Simulation summary

Crystal & Case & Theory & Remark & Result \\
\hline
rutile-type TiO$_{2}$ with 2 Sc and 1 Mo substituted on the Ti sublattice per 16-formula-unit cell & lowest in energy of the arrangements tried, relaxed to σ$_{ij}$ = 0, Cm space group & GGA-PBEsol & not checked against measurements; the rutile cell can't hold a distortion that may lower it; functionals give different space groups & lowest zone-center optical phonon frequency of the 48-atom cell without LO-TO splitting 26 cm-1; highest Γ-point optical phonon frequency (48-atom cell, without LO-TO splitting) 831 cm-1 \\
perovskite superlattice with BaTiO$_{3}$ and BaSnO$_{3}$ layered parallel to the (001) plane & alternating 1 and 1 cation layers, stress-free, Amm2 symmetry & GGA-PBEsol & not checked against measurements & lowest zone-center optical phonon frequency of the 40-atom cell without LO-TO splitting 57 cm-1; highest Γ-point optical phonon frequency (40-atom cell, without LO-TO splitting) 763 cm-1 \\
a (100) superlattice of rutile TiO2 and SnO2 & 7 and 1 cation planes in turn, stress-free, space group P2 & GGA-PBEsol & not checked against measurements; the rutile cell can't hold a distortion that may lower it & lowest zone-center optical phonon frequency of the 48-atom cell without LO-TO splitting 53 cm-1; highest Γ-point optical phonon frequency (48-atom cell, without LO-TO splitting) 793 cm-1 \\
perovskite-type PbTiO$_{3}$ in which zirconium replaces 1 of the titanium atoms in 8 formula units & space group P4mm, zero stress & GGA-PBEsol & not checked against measurements; functionals give different forms of the perovskite cell & lowest zone-center optical phonon frequency of the 40-atom cell without LO-TO splitting 48 cm-1; highest Γ-point optical phonon frequency (40-atom cell, without LO-TO splitting) 827 cm-1 \\
La-substituted rutile TiO$_{2}$ with interstitial lithium (16-f.u. supercell, 1 La_Ti, 1 Li_i) & most stable configuration found, fully relaxed cell, P1 symmetry & GGA-PBEsol & not checked against measurements; the rutile cell is partly reconstructed; the rutile cell can't hold a distortion that may lower it & lowest zone-center optical phonon frequency of the 49-atom cell without LO-TO splitting 24 cm-1; highest Γ-point optical phonon frequency (49-atom cell, without LO-TO splitting) 808 cm-1 \\